Simulation summary

PBEsol+D3 gives C₁₆F₈I₂ (space group P2₁/c) (at 6 GPa) an electron effective mass of 2.18 electron masses.

PBEsol predicts that LiBeP (space group P63/mmc) has an electron effective mass of 0.27 electron masses.

mBJ predicts that Ba₃Hf₂O₉Sn (space group P4/mmm) (at 1.5 GPa) has an electron effective mass of 0.50 electron masses.

r²SCAN gives La₄O₁₂Ti₃ (space group R3̄) (remark: doubtful) an electron effective mass of 1.79 electron masses.

Experiment gives unstrained B (β-rhombohedral, R-3m) an electron mass of 4.5 m_e. PBEsol predicts that α-B (space group R3̄m) (+2.4% (112̄0) biaxial strain) has an electron effective mass of 0.61 electron masses.

PBEsol+D3 predicts that Al₂Mg₂S₂Se₃ (space group P3̄m1) has an electron effective mass of 0.20 electron masses.

In experiments on unstrained Kr (solid, Fm-3m), the electron mass is 0.5 m_e (from Wannier series of methyl iodide impurity, impurity absorption spectra). r²SCAN gives Kr (space group P63/mmc) (+2% uniaxial strain along [1-100]) an electron effective mass of 0.53 electron masses.

rev-vdW-DF2 predicts that Mg3Sn2ZnO6 (space group P4mm) (at 1.5 GPa) has an electron effective mass of 0.33 electron masses.

PBEsol predicts that Hg4P6N12O (space group I-43m) has an electron effective mass of 0.76 electron masses.

MS1 predicts that Sr2Ca2Sb2S (space group I4/mmm) has an electron effective mass of 0.29 electron masses.

PBEsol predicts that AlGaK₄Li₂P₄ (space group I222) (-0.75% (001) biaxial strain) has an electron effective mass of 0.70 electron masses.

PBEsol gives 2H-BaNiO₃ (+2% (112̄0) biaxial strain) (remark: doubtful) an electron effective mass of 1.30 electron masses.

r2SCAN+D3(BJ) gives CO2 (space group P42/mnm) (at 2 GPa) an electron effective mass of 0.76 electron masses.

LDA predicts that AgFGeSe (space group P4/nmm) has an electron effective mass of 0.58 electron masses.

HSE06 predicts that NO₂Tl (space group P3₁21) (+1.2% (0001) biaxial strain) has an electron effective mass of 1.15 electron masses.

MGGAC predicts that C5H11NO2 (space group P21/c) (at 6 GPa) (remark: doubtful) has an electron effective mass of 3.12 electron masses.

PBEsol gives Li₇O₆Ta (space group R3) (shear strain of +1.5% between the [112̄0] and [11̄00] directions) (remark: doubtful) an electron effective mass of 2.43 electron masses.

vdW-DF2 predicts that LaLuAl2O6 (space group P4/mmm) (at 6 GPa) has an electron effective mass of 0.65 electron masses.

TASK gives tetragonal O₃SrZr (space group I4/mcm) (at 6 GPa) an electron effective mass of 0.69 electron masses.

r2SCAN+D3(BJ) gives C₁₃H₁₀N₄O₅ (space group C2) (at 1.5 GPa) (remark: doubtful) an electron effective mass of 3.00 electron masses.

PBEsol gives CaO₆Pb₂Ti (space group P4mm) ((001) in-plane biaxial strain of +1.5%, no out-of-plane cell relaxation) an electron effective mass of 0.35 electron masses.

PBEsol gives delafossite CuGaO₂ (space group R3̄m) (uniaxial ε_[112̄0] = +1.5%, ε_⊥ = 0) an electron effective mass of 0.46 electron masses.

mBJ predicts that GeSe2 (space group I-42d) (at 2 GPa) has an electron effective mass of 0.60 electron masses.

HSE06 gives rhombohedral BiFeO₃ (space group R3c) an electron effective mass of 2.06 electron masses.